low-density amorphous InGaZnO₄ (5.53 g/cm³), O atom (neighbours Ga at 1.85 Å (which has 4 O), Ga at 1.87 Å (4 O), In at 2.21 Å (5 O); 2.94 Å from the defect) at an O vacancy (charge 0; the missing O was bonded to 2 In and 1 Ga; nearest metals Ga at 1.8 Å, In at 1.8 Å, In at 2.7 Å, Ga at 2.9 Å and Zn at 3.3 Å) by r²SCAN with half a core hole (remark: such values missed their lab check; a learned potential made the glass) → O K-edge NEXAFS onset shift referenced to the same atom without the defect -0.33 eV, defect-induced shift of the same atom's O K-edge absorption centroid 0.06 eV